First-principles data

Formula, Symmetry, System, Theory, Remark, Result
monoclinic BiSb₃Se₂Te₄, "Pm, no. 6", -, PET-OMAD-S+D3(BJ) (machine-learned potential), -, cell volume per atom 28.5 Å³ per atom
RbBrF2, P63/mmc, +1% biaxial strain in the (0001) plane, HISS, -, computed direct band gap 5.561 eV; energy difference ΔE with respect to the unstrained lattice 0.310 meV atom⁻¹; mean in-plane normal stress in the tension-positive convention 0.179 GPa
α-NaBH4, F-43m, -, HSE06, -, computed E_g 7.93 eV
orthorhombic BaAg₂SiS₄, "I222, no. 23", -, PBEsol, doubtful, mean high-frequency relative permittivity 6.733; direction-averaged n(0) 2.595